DFT results

We ran LDA on a two-dimensional structure of MoCu2Cl6 in R-3 (1 layer) and found that its D(E) averaged from about 0.2 eV below to about 0.2 eV above EF is 0.530 states/eV per atom, its spin polarization near EF is 99.99 % and its maximum site-projected spin moment is 1.656 μB.